DFT results

Co(tmeda) adsorbed on Co(0001), tmeda: tetramethylethylenediamine / rev-vdW-DF2 / shortest adsorbate-surface Co-Co bond length 2.28 Å / maximum Co–N bond distance in the adsorbate 2.21 Å / adsorbate C–N bond length 1.48 Å / d_C–C of the adsorbed species 1.51 Å